Calculations on an ordered monolayer of the phosphonic acid C2H7O3P (R-PO(OH)2 → RPO3H* + ½ H2, R = ethyl) on clean W(110) single-crystal surface (4.04 molecules per nm², 2 per cell) with optB88-vdW on rev-vdW-DF2 geometries (remark: this kind of calculation missed its lab check; such changes were mostly too negative; noisy by about 0.05 eV) yield a work function change upon coating of -2.96 eV.
Calculations on Y on Zn's site in wurtzite ZnO (space group P63mc) with DD-RSH-CAM (remark: a further charge may be stable; this method missed its lab check) yield a maximum stable charge state, q_max of 1 e and a lowest stable net charge of 0.00 e.
With r2SCAN ΔSCF, we obtain for an O atom (neighbours Ga at 1.87 Å (which has 4 O), Ga at 1.89 Å (6 O), In at 2.11 Å (5 O); 2.99 Å from the defect) at an O vacancy holding one H (charge -1; as H on metal; the missing O was bonded to 2 Ga and 1 Zn; nearest metals Zn at 1.9 Å, Ga at 2.0 Å, Ga at 2.7 Å, Ga at 3.2 Å and In at 3.4 Å) in amorphous indium gallium zinc oxide with an atomic ratio of In:Ga:Zn = 1:3:2 (remark: not checked against measurements; a learned potential made the glass; metals trap two of the electrons, and in HSE06 such forms are almost never as stable as charge +1; without the cell's charged background, about 0.2 eV higher per unit of positive charge) an O 1s XPS binding energy shift vs. the mean over O atoms in the defect-free film of -0.14 eV.
Calculations on the aqueous reaction of [BF3-F]⁻ with H3O⁺ that splits the B-F bond by acid hydrolysis (3 further explicit waters, etchant at 1 mol/L, direct path with no adduct) with DLPNO-CCSD(T)/CBS//B3LYP-D4 plus ωB97M-V/SMD solvation (remark: this method missed its lab check) yield a reactant-complex free energy at 25 °C, referenced to the free reactants of 25.8 kJ/mol, a ΔG(25 °C) for separated reactants → TS (B–F cleavage with B–O formation and 2 H transfers) of 117.6 kJ/mol and a G(product complex) − G(separated reactants) at 25 °C of 53.4 kJ/mol.
Calculations on an O atom (bonded to 2 In and 1 Zn; 2.86 Å from the defect) at interstitial H (charge +1; as a hydroxyl; nearest metals Zn at 2.3 Å, Zn at 2.5 Å, In at 2.5 Å, In at 2.7 Å and In at 2.9 Å) in amorphous indium gallium zinc oxide with an atomic ratio of In:Ga:Zn = 5:1:6 with LAK on r2SCAN geometries (remark: such values missed their lab check; a learned potential made the glass) yield a ¹⁷O quadrupolar coupling constant C_Q of 4.28 MHz.
Calculations on the TaN(10-11) surface reaction Ta(NH3)Br5* → Ta(NH2)Br5* + H* (ε phase, N-terminated slab) with r2SCAN+rVV10//rev-vdW-DF2 (remark: the same calculation in rev-vdW-DF2 missed its lab check) yield an activation energy from the adsorbed reactant of 0.32 eV.
Calculations on 2,2,6,6-tetramethyl-3,5-heptanedione (enol) adsorbed on 4H-SiC(0001), with one OH on each top Si atom (coverage 0.56 per nm², intact) with RPBE-D3//r2SCAN+rVV10 (remark: not checked against measurements; an idealized termination) yield an adsorption energy (negative if bound) of -0.66 eV.
With LAK + Boltzmann transport, we obtain for fcc Cu(100) under a thin melt-quenched SiC layer (layer of 45 atoms per nm², mean of 2 samples, 102 Å² surface cell) (remark: the same calculation in r2SCAN missed its lab check; a learned potential made the layer) a diffuse scattering fraction 1 - p (0 for specular scattering) of 0.969 and a (ρ − ρ_bulk)·d per surface of a thick film of 11.05 μΩ cm nm.
With transition-state theory on optB88-vdW//r2SCAN+rVV10, we obtain for the reaction [C2H5O]* + MoO2Cl2 → Cl* + [C2H5O]MoO2Cl at a full inhibitor layer of ethanol (bound by EtOH + OH* → C2H5O* + H2O; 3.4 per nm²) on amorphous WO3, OH coverage 4.1 nm⁻² (native WOx model) (1.46 nm² cell, gas at 10 Pa) (remark: not checked against measurements; from a constrained structure, not a true saddle; one patch of a glass that a learned potential made; the products lie above the transition state; with estimated vibrations) a log10 of the first-order rate constant for reaction of the adsorbed species, in s⁻¹, at 400 °C of -1.5.
With LAK + Boltzmann transport with a constant relaxation time, we obtain for tetragonal BaNi2As2 (space group I4/mmm) (r2SCAN structure) (remark: the same calculation in r2SCAN missed its lab check on Hall coefficients for a constant mean free path; a component's sign depends on the scattering that is assumed; so anisotropic that a polycrystal's value can lie far from the mean) a low-field ordinary Hall constant at 295 K for a field applied along the a direction (positive if hole-like) of -0.401 ×10⁻¹⁰ m³/C, a low-field ordinary Hall coefficient RH at 295 K for B ∥ c of -0.471 ×10⁻¹⁰ m³/C and a directionally averaged low-field Hall coefficient R0 at T = 295 K of -0.424 ×10⁻¹⁰ m³/C.
With scalar-relativistic LDA, we obtain for the isolated neutral B–Te diatomic system (lowest electronic state found, relative to the separate atoms) (remark: not checked against measurements) a potential energy of interaction with the atoms 0.45 Å apart of 768.2 eV, a potential energy of interaction with the atoms 0.5 Å apart of 577.5 eV, a potential energy of interaction with the atoms 0.6 Å apart of 332.7 eV, a potential energy of interaction with the atoms 0.7 Å apart of 198.2 eV, a potential energy of interaction with the atoms 0.8 Å apart of 122.7 eV and a potential energy of interaction with the atoms 0.9 Å apart of 78.43 eV.
With ωB97M-V//r2SCAN+rVV10, we obtain for the reaction PH3(g) → PH2* + H* (dissociative adsorption; PH2 goes to the Al atom and H to the As atom) at two bonded surface atoms (bare Al and bare As) on clean AlAs(110) surface (1.36 nm² cell) (remark: not checked against measurements) an energy of adsorption before reaction, with negative values for bound states of -0.97 eV and an energy of reaction, from isolated reactants to product of -0.64 eV.
Calculations on Ru on Zr's site in ZrO2 (space group Pca21) with DD-RSH-CAM yield a minimum Ru–O interatomic distance in charge state +4 of 1.72 Å, a Ru displacement from the ideal lattice site, charge state +4 of 0.32 Å, a minimum Ru–O interatomic distance in charge state +3 of 1.77 Å, a Ru displacement from the ideal lattice site, charge state +3 of 0.27 Å, a minimum Ru–O interatomic distance in charge state +2 of 1.72 Å and a Ru displacement from the ideal lattice site, charge state +2 of 0.27 Å.
Calculations on H interstitial close to the Si(111)/Si3N4 interface (3.3 Å into the amorphous Si3N4 from interface 1, bonded to 1 N at charge +1, bonded to 1 Si at charge -1) with HSE06 (remark: one site in one model) yield a spin-only total magnetic moment of the supercell, charge state +1 of 0.00 μB, a distance from the H atom to its nearest bonded neighbor, N, in the +1 charge state of 1.028 Å and a partial charge of the hydrogen atom from intrinsic atomic orbitals, charge state +1 of 0.32 e.
Calculations on an isolated pair of neutral Br and Os atoms (lowest electronic state found, head-on collision, by centre-of-mass energy) with scalar-relativistic ωB97M-V (remark: not checked against measurements; lacks spin-orbit coupling, which matters here) yield a distance of closest approach at 1 eV of 1.839 Å, a distance of closest approach at 3 eV of 1.767 Å, a distance of closest approach at 10 eV of 1.619 Å, a distance of closest approach at 30 eV of 1.418 Å and a distance of closest approach at 100 eV of 1.164 Å.
With r²SCAN, we obtain for the Ti atom at the [1-210]-axis symmetric tilt grain boundary on the (10-13) plane of hcp Ru (substituting for Ru 3.6 Å from the boundary plane, one solute atom per 0.67 nm²) (remark: this method missed its lab check) a solute binding energy relative to a substitutional site in bulk Ru, negative if bound of 0.02 eV.
Calculations on the reaction Hf(NO3)4 → Hf(NO3)3* + NO3* on OH-terminated amorphous HfO2 (6.7 OH nm⁻²) (1.19 nm² cell) with r2SCAN+rVV10 (remark: this method missed its lab check on barriers; a higher saddle may lie on the way; one patch of a glass that a learned potential made) yield a ΔE‡ relative to the separated reactants of -2.28 eV.
With r²SCAN, we obtain for a Zn atom (bonded to 4 O; 2.79 Å from the defect) at interstitial H (charge -1; as H on metal; nearest metals Ga at 1.6 Å, Zn at 2.0 Å, Zn at 2.8 Å, Zn at 2.9 Å and Zn at 3.1 Å) in amorphous Ga-Zn oxide (Ga:Zn = 1:5) (remark: not checked against measurements; a learned potential made the glass; usually not the lowest form at this charge; includes a lasting rearrangement of the glass; without the cell's charged background, about 0.2 eV higher per unit of positive charge; with the core hole its sign may differ) an initial-state contribution to the Zn 1s binding energy shift from the average over Zn atoms in the defect-free film of -0.71 eV and a change in the atom's initial-state Zn 1s binding energy on introducing the defect of 0.01 eV.
Calculations on one Pd atom on free-standing pristine monolayer 1H-TaS2 with rev-vdW-DF2 (remark: not checked against measurements) yield an activation energy for penetration of the sheet from the site where it lands of 3.20 eV.
Calculations on anatase TiO2 with 3 Ge for Ti in 8 formula units (one quasi-random cell, stress-free, space group P2, the ideal anatase cell's axes a ≤ b, single domain at 0 K and fixed strain) with PBEsol (remark: the same calculation in r2SCAN+rVV10 missed its lab check) yield a secant permittivity along b between ±1 MV/cm of 28.3, an induced polarization along b at 1 MV/cm (stiffer sense) of 2.41 μC/cm2, an energy storage density at 1 MV/cm along b, in the stiffer direction of 1.20 J/cm³, a change in polarization on applying 1 MV/cm along the softer of the ±b directions of 2.42 μC/cm2 and a stored energy density ∫E dP from 0 to 1 MV/cm along b, on the softer side of the P–E curve of 1.21 J/cm³.
Calculations on the gas-phase dissociative electron attachment e⁻ + POI → PO⁻ + I with B2GP-PLYP-D3(BJ)//ωB97X-D3(BJ) (remark: not checked against measurements) yield a thermochemical reaction threshold ΔE(0 K) of 1.23 eV.
With RPBE, we obtain for Si substituting for Mo at the coincidence interface of tetragonal MoSi2(110) with Ti(0001) (one antisite atom per 0.71 nm², matched at 4:9 surface cells, rotated by 0.1°, Ti strained by 2.8% and 2.5%) (remark: the same calculation in r2SCAN missed its lab check; an idealized interface, with no sites tried inside the Ti; a lower, rearranged form isn't counted; the conductor would break within itself first) a Rice–Wang ΔW_sep per antisite atom, antisite on the MoSi2 fracture surface (negative = embrittling) of 0.16 eV.
With HSE06 (relaxed in HSE06), we obtain for low-density amorphous InGaZnO4 (mass density 4.75 g/cm³) containing an H_i defect (remark: a learned potential made the glass; probably too shallow; only 16 of 32 sites gave a value; leaves out levels buried in the valence band) a standard deviation over sites of the occupied Kohn-Sham level of H, charge -1 of 0.12 eV.
With transition-state theory on ωB97M-V//r2SCAN+rVV10, we obtain for the reaction O-H* + BuCCH → O-(BuCCH·H)* (BuCCH = 1-hexyne) on OH-terminated amorphous SiO2 (4.1 OH nm⁻²) (1.45 nm² cell, gas at 10 Pa) (remark: r2SCAN+rVV10 missed its lab check on sticking probabilities; one patch of a glass that a learned potential made; the slab has a lower form) a kB T² d ln k/dT for the reaction from the adsorbed state at 250 °C of 1.71 eV, a log10 of the first-order rate constant for reaction of the adsorbed species, in s⁻¹, at 250 °C of -4.9, a log10 kr (reverse reaction, kr in s⁻¹) at 250 °C of -9.9 and a log10 γ (γ = reaction probability per collision) at 250 °C of -13.9.
With ωB97M-V//ωB97X-D3(BJ), we obtain for gaseous Ni(MeCp)F⁻ (anion of: fluoro(methylcyclopentadienyl)nickel) a ground-state multiplicity of 2.
Calculations on the reaction SiHCl* → Si* + HCl(g) (elimination from an adsorbed fragment; the group's Cl leaves with one of its own H atoms) bridging neighbouring atoms of two dimers in one row (Si and Si) on otherwise bare Si(001)-(2×1) (2.36 nm² cell) with HSE06-D3(BJ)//r2SCAN+rVV10 (remark: not checked against measurements; a state with two lone dangling bonds may have a lower, spin-polarized form; the products lie above the transition state; the saddle covers only part of the step) yield an activation barrier of 1.16 eV and a max(Ej − Ei) over all states i and later states j of the reaction path, including the desorbed state of 2.11 eV.
Calculations on CCH2CHCCCH2CHC adsorbed on Ir(111) with rev-vdW-DF2 yield a Bader charge on the adsorbate (net) of -0.87 e, a work-function difference between the surface with and without the adsorbate, one adsorbate per 1.03 nm² of -1.27 eV and a maximum harmonic vibrational wavenumber of the adsorbate of 3057 cm⁻¹.
With harmonic transition-state theory on r2SCAN+rVV10//rev-vdW-DF2, we obtain for the reaction CH3CH2C* → CH3CHC* + H* on Al-terminated θ-CuAl2(001) (remark: the same calculation in rev-vdW-DF2 missed its lab check on barriers; the surface itself rearranges) a log10 of the forward rate constant in s⁻¹ at 200 °C of 1.5, a log10 of the forward rate constant in s⁻¹ at 300 °C of 3.5, a log10 of the forward rate constant in s⁻¹ at 400 °C of 5.0 and a log10 of the backward rate constant in site⁻¹ s⁻¹ at 300 °C and unit coverages of 7.6.
With RPBE//rev-vdW-DF2, we obtain for IrF4 adsorbed on Si-terminated IrSi(011) (axes b < a < c) (remark: the same calculation in rev-vdW-DF2 missed its lab check; some starts fell apart, so it may be short-lived) an adsorption energy E_ads (negative = bound) of -3.20 eV and a formation energy referenced to solid Ir and gas-phase HF and H2 of 1.16 eV.
Calculations on Al_i in beta-trisilicon tetranitride (space group P63/m, no. 176) (in the lowest form on its migration path) with HSE06 (remark: not checked against measurements) yield a relaxation volume ΔV_rel of the +3 charge state, Fermi energy at the valence band edge of 0.9 Å³ and a ΔV_rel (q = +3, EF = EC) of 7.5 Å³.
Calculations on the gas-phase reaction WO2F2 + NH3 → WO2F(NH2) + HF with transition-state theory on PBE0-D3(BJ) (remark: not checked against measurements; the saddle lies below the separated products; the barrier from the reactants' complex may be much higher) yield a lg(k′/s⁻¹) at 200 °C and 100 Pa coreactant partial pressure, pseudo-first-order of -0.6, a lg(k′/s⁻¹) at 300 °C and 100 Pa coreactant partial pressure, pseudo-first-order of 0.0 and a lg(k′/s⁻¹) at 400 °C and 100 Pa coreactant partial pressure, pseudo-first-order of 0.4.
Calculations on indium-doped zinc blende Al0.83Sc0.17N, 4.17 at.% on the cation sublattice (stress-free, one quasi-random Al38Sc8In2N48 cell) with r²SCAN (remark: the same calculation in HSE06 missed its lab check) yield a computed energy band gap (counting any defect levels) of 3.56 eV.